Simulation summary

[DFT (r2SCAN)] PdZn₃Al₁₂ (space group #123): Pd 4d PDOS at EF (states/eV/Pd atom) = 0.22, Zn 3d PDOS at EF (states/eV/Zn atom) = 0.018, Al 3p PDOS at EF (states/eV/Al atom) = 0.24